Simulation summary

Compound  Symmetry  System  Functional  Remark  Result
Cl at the Ir(111)/TiN(111) coincidence interface with Ti-terminated TiN  -  1.02 nm² of interface per solute atom, surface cell ratio 16:13, relative rotation 13.9°, residual TiN strain 0.8% / 0.8%  PBEsol  the same calculation in r2SCAN missed its lab check; an idealized interface, with no sites tried inside the TiN; the conductor would break within itself first  Δ(2γ_int) per solute atom in the Rice-Wang model, solute on the TiN fracture surface (negative = embrittling) -6.46 eV
initially bare β-Si3N4(10-10), after adsorbing 6.8 HF per nm²  -  1.32 nm² cell  r2SCAN+rVV10  a rebuilt layer, which a real surface needn't reach  vacuum level offset between the modified and unmodified surfaces (modified minus unmodified), referenced to the bulk-like region of the slab -0.64 eV
gaseous (tert-butylimido)tris(diethylamido)niobium (Nb(NtBu)(NEt2)3)  -  C atom (bonded to N and 3 C), isolated gas-phase molecule  r2SCAN on r2SCAN+rVV10 geometries  -  Bader effective charge of carbon in the ground state 0.51 e; net Bader charge of the core-ionized carbon atom, core-hole charge included -0.64 e
Hf(NMe2)4 adsorbed on hydroxylated monoclinic ZrO2(-111), with 4.5 bridging OH per nm²  -  intact molecule, surface coverage 0.75 nm^-2  RPBE-D3//r2SCAN+rVV10  not checked against measurements; a bond of the surface opens  energy of adsorption, negative when adsorption is favorable -2.40 eV
O diffusion along the coincidence interface of Cu(111) with bcc Ta(110)  -  14:10 surface unit cells, twist angle 10.2°, in-plane strain in Ta of 3.1% and -2.7%  PBEsol  the same calculation in r2SCAN missed its lab check; an idealized interface  solute segregation energy from the preferred site in bulk copper (negative for binding) -4.30 eV
gaseous WF(NH2)  -  name: amidofluorotungsten  PBE0-D3(BJ)//ωB97X-D3(BJ)  the singlet is spin-contaminated, so the true gap is probably about twice this; a ground state's spin is unsure  singlet–triplet electronic energy gap (ES − ET) 0.25 eV
gaseous ZnCl  -  name: zinc monochloride  ωB97X-D3(BJ)  -  distance between Zn and Cl 2.156 Å
monoclinic HfO2  P21/c  vacancy of O, on the O site with 4 Hf neighbours at a mean 2.20 Å, net spin 1 μB at charge +1 and 0 μB at charge 0, in a metastable form at charge +1  r2SCAN  such energies were too low in their lab check  vertical luminescence energy for conduction-band electron capture, initial defect charge +1 0.71 eV; vertical optical ionization energy, electron to the conduction band, initial charge state 0 2.59 eV
W(110) with a (2×1) array of threefold-coordinated O adatoms at a coverage of 0.5 ML  -  reaction aniline → C6H6N* + H* (by C-H scission, on the surface's metal atoms), 1.13 nm² of surface per supercell  rev-vdW-DF2//r2SCAN+rVV10  not checked against measurements  reaction energy to the adsorbed products, relative to the separated reactants -0.59 eV
low-density amorphous InGaZnO4 (5.24 g/cm³)  -  O atom (of a hydroxyl; neighbours Zn at 1.98 Å (which has 4 O), In at 2.15 Å (5 O), In at 2.31 Å (4 O); H at 0.967 Å; 0.97 Å from the defect) at interstitial H (charge -1; as a hydroxyl; nearest metals Zn at 2.5 Å, In at 2.7 Å, In at 2.7 Å, Zn at 3.1 Å and In at 3.3 Å)  LAK ΔSCF on r2SCAN geometries  a learned potential made the glass; it may ionize in a larger cell; metals trap two of the electrons, and in HSE06 such forms are almost never as stable as charge +1; includes a lasting rearrangement of the glass; without the cell's charged background, about 0.2 eV higher per unit of positive charge  O 1s binding energy relative to the average for oxygen in the defect-free film 1.19 eV
bis(1-dimethylamino-2-methyl-2-propoxo)nickel adsorbed on hydroxylated α-Al2O3(0001), with 15.3 bridging OH per nm²  -  intact molecule, surface coverage 0.73 nm^-2  RPBE-D3//r2SCAN+rVV10  not checked against measurements  energy of adsorption, negative when adsorption is favorable -1.31 eV
amorphous SiO2 with 4.1 OH/nm²  -  reaction C2H3O2* + NH3 → AcOH + NH2* at a full inhibitor layer of acetic acid (bound by AcOH + OH* → C2H3O2* + H2O; 3.4 per nm²), surface cell area 1.45 nm², p = 10 Pa  transition-state theory on ωB97M-V//r2SCAN+rVV10  r2SCAN+rVV10 missed its lab check on layers' densities and losses; one patch of a glass that a learned potential made; the slab has a lower form  Arrhenius desorption energy E_des of the gaseous product, T = 250 °C 0.52 eV; log10 of the first-order rate constant for desorption of the gaseous product in s⁻¹ at 250 °C 11.8
ZrC  Fm-3m  Ru migration by the vacancy mechanism, on Zr's site, paired with a vacancy of Zr  RPBE on r2SCAN geometries  not checked against measurements; a lower resting form isn't counted  solute–vacancy binding enthalpy at 0 K (positive when the pair is bound) 1.24 eV
lutetium dodecaboride  Fm-3m, #225  crystal structure from r2SCAN  r2SCAN + Boltzmann transport with a constant mean free path  this method missed its lab check  apparent charge-carrier density from the modulus of the mean Hall constant at 295 K 1.34 ×10²² cm⁻³; μH(295 K) per nm of mean free path 2.53 cm2/V·s
Ru(0001) (clean surface)  -  ordered monolayer of the sulfonic acid C12H26O3S (R-SO3H → RSO3* + ½ H2, R = dodecyl), 1-molecule cell, 3.97 molecules/nm²  rev-vdW-DF2  this kind of calculation missed its lab check; such tilts were far too large  off-normal tilt of the molecular chains 46 degrees
C at the coherent Σ3 (112)[1-10] twin STGB of Mo (bcc)  -  interstitial segregant, 1.37 atoms/nm² of boundary  r2SCAN  -  shortest C–Mo interatomic distance 2.05 Å; net atomic charge of the C solute from Bader analysis -1.56 e; extra boundary-normal displacement of the grains compared with the clean boundary (positive = expansion) 0.07 Å
Mg–Mg pair (neutral atoms, isolated)  -  lowest of the calculated electronic states  scalar-relativistic r2SCAN  -  highest occupied molecular orbital (HOMO) energy at r = 0.8 Å -4.22 eV; highest occupied molecular orbital (HOMO) energy at r = 0.9 Å -4.12 eV; highest occupied molecular orbital (HOMO) energy at r = 1 Å -4.07 eV; highest occupied molecular orbital (HOMO) energy at r = 1.1 Å -4.03 eV; highest occupied molecular orbital (HOMO) energy at r = 1.2 Å -3.98 eV; highest occupied molecular orbital (HOMO) energy at r = 1.3 Å -3.92 eV
amorphous In-Ga-Zn oxide (In:Ga:Zn = 1:1:2)  -  O atom (neighbours Zn at 1.96 Å (which has 4 O), Zn at 1.97 Å (4 O), Zn at 2.00 Å (5 O), Zn at 2.03 Å (5 O); 2.54 Å from the defect) at interstitial H (charge 0; as H on metal; nearest metals Zn at 1.8 Å, Zn at 2.4 Å, Zn at 2.4 Å, Zn at 2.7 Å and Zn at 3.1 Å)  LAK on r2SCAN geometries  a learned potential made the glass; this form is never the stable one in HSE06  ¹⁷O isotropic hyperfine coupling constant -33.0 MHz; principal value of A(¹⁷O) with the smallest magnitude -19.5 MHz; ¹⁷O hyperfine principal value (intermediate in magnitude) -19.8 MHz; ¹⁷O hyperfine principal value (largest in magnitude) -59.8 MHz
NiAl  Pm-3m  free-standing 1.21 nm thick (110) film, 6 atomic layers, with 8.6 H atoms/nm² adsorbed in an ordered layer on the top face, 300 K, current along [1-10]  r2SCAN  not checked against measurements  conductance per unit width in the ballistic limit 11.1 G₀/nm; ballistic Landauer conductance per cross-sectional area G/A 0.710 ×10¹⁵ S/m²; (G_bal/A)/(G_bal/A)_bulk 0.691; conductivity relative to bulk at the same constant relaxation time 0.552; ballistic conductance normalized to the clean-film value in the same crystallographic direction 0.812
cyclo[C(CCH2)CCHCHCH]* on Si-terminated NiSi2(111)  -  -  rev-vdW-DF2  this method missed its lab check  formation energy ΔEf with respect to gaseous CH4 and H2 8.44 eV
titanium nitride  -  Y-for-Ti substitution  r2SCAN  not checked against measurements  isotropic elastic dipole (positive for lattice expansion) 17.6 eV
rock-salt MgO with 1 Be for Mg in 16 formula units  -  (111) film at -2% biaxial strain, space group Cm, pseudocubic axes a ≤ b ≤ c, single domain at 0 K and fixed strain  PBEsol  not checked against measurements; r2SCAN+rVV10 missed a lab check of how strain shifts anatase's soft mode; r2SCAN+rVV10 misses the rise in permittivity seen in real (Be,Mg)O films  through-thickness polarization induced by a 1 MV/cm field (polarity with the stronger response) 0.85 μC cm⁻²; dielectric energy storage density under 1 MV/cm perpendicular to the film for the softer field sign 0.43 J/cm³
tungsten mononitride  Pm-3m, #221  Ni-for-W substitution  r2SCAN  -  net Bader charge of nickel 0.66 e; μ(Ni) 0.91 μB; relaxation volume -2.9 Å3; minimum Ni-N distance 2.05 Å
intermediate of the gas-phase ligand exchange Ru(Me-amd)2(CO)2 + Al(CH3)3 → Ru(Me-amd)(CH3)(CO)2 + Al(Me-amd)(CH3)2  -  singlet, with both the old and the new bonds; Me-amd: N,N'-dimethylacetamidinate  ωB97X-D3(BJ)  -  Ru–N separation for the bond that undergoes scission in the reaction 2.19 Å; Mayer bond order (MBO) of the Ru–N bond cleaved during the reaction 0.35; Al–C separation for the bond that undergoes scission in the reaction 2.28 Å; Mayer bond order (MBO) of the Al–C bond cleaved during the reaction 0.30; r(Ru–C) for the bond made in the reaction 2.14 Å; MBO(Ru–C) for the bond formed during the reaction 0.85
amorphous In-Ga-Zn oxide (In:Ga:Zn = 1:3:6)  -  O atom (of a hydroxyl; neighbours Ga at 1.90 Å (which has 4 O), Zn at 2.08 Å (4 O), Zn at 2.18 Å (4 O); H at 1.005 Å; 1.01 Å from the defect) at interstitial H (charge -1; as a hydroxyl; nearest metals Ga at 2.3 Å, Zn at 2.4 Å, Zn at 2.7 Å, Zn at 2.8 Å and In at 3.0 Å)  r2SCAN  such values missed their lab check; a learned potential made the glass; metals trap two of the electrons, and in HSE06 such forms are almost never as stable as charge +1  nuclear quadrupole coupling constant C_Q of ¹⁷O -3.92 MHz; quadrupole asymmetry parameter η 0.74
the gas-phase dissociative electron attachment e⁻ + GaMe3(PH3) → GaMe3⁻ + PH3  -  -  ωB97M-V//ωB97X-D3(BJ)  not checked against measurements  0 K thermochemical threshold energy 0.45 eV
the gas-phase ion-pair formation e⁻ + SiF2(OEt) → SiF2⁻ + OEt⁺ (rearranged) + e⁻  -  -  PBE0-D3(BJ)//ωB97X-D3(BJ)  not checked against measurements  0 K thermochemical threshold energy 8.77 eV
Ti5Si3  P63/mcm  Sn migration by the vacancy mechanism, on Ti's site, paired with a vacancy of Ti  r2SCAN  not checked against measurements  solute–vacancy binding enthalpy at 0 K (positive when the pair is bound) 0.33 eV
perovskite-phase LaScO3  -  pseudomorphic (001) layer, in-plane strain εxx = εyy = +3%, P21/m, pseudocubic axes b ≥ a, one domain, constant-strain conditions at 0 K  LDA  not checked against measurements  effective dielectric constant perpendicular to the film plane over a ±1 MV/cm field range 27.8; P_ind normal to the film (E = 1 MV/cm) 2.37 μC cm⁻²; stored energy density U (E = 1 MV/cm, out of plane) 1.19 J/cm³
reaction WSF4(g) + e⁻ → WSF3⁻(g) + F(g)  -  -  B2GP-PLYP-D3(BJ)//ωB97X-D3(BJ)  not checked against measurements  0 K thermochemical threshold energy 3.23 eV
surface dissociation step PF2* + * → PF* + F* on Co/Si-terminated CoSi(100)  -  -  harmonic transition-state theory on r2SCAN+rVV10//rev-vdW-DF2  the same calculation in rev-vdW-DF2 missed its lab check on barriers; the slab's lower magnetic state isn't used  log10(kf/s⁻¹) at 200 °C 7.2; log10(kf/s⁻¹) at 300 °C 8.3; log10(kf/s⁻¹) at 400 °C 9.0; log10 of the reverse rate constant in s⁻¹ at 300 °C, per site at unit coverages 5.0
Pt6 cluster adsorbed on clean GaN(10-10)  -  most stable structure that is 3D or stands on the surface  r2SCAN+rVV10  -  shortest Pt-Pt internuclear distance in the cluster 2.49 Å; d_min(N_surf) 2.08 Å; Bader net charge on the supported cluster (positive = electron-deficient) -0.43 e; net Hirshfeld spin moment of the cluster 0.0 μB; adhesion energy of the cluster to the support, without cluster relaxation energy (positive = attractive) 11.82 eV